Compound  Symmetry  Method  Result
tetragonal AsIn5P4  I-4  r²SCAN  C33 94.86 GPa; C44 44.31 GPa; polycrystalline Poisson's ratio ν (Hill average) 0.285; HV (empirical estimate) 5.012 GPa; polycrystalline longitudinal sound velocity 4.753 km s⁻¹; transverse sound velocity vt of the polycrystalline aggregate 2.607 km s⁻¹
CsKNb2O6  P4/mmm  PBEsol  C33 381.6 GPa; C44 100.4 GPa; polycrystalline Poisson's ratio ν (Hill average) 0.238; polycrystalline longitudinal sound velocity 7.744 km s⁻¹; transverse sound velocity vt of the polycrystalline aggregate 4.543 km s⁻¹; Debye temperature from elastic constants 634.1 K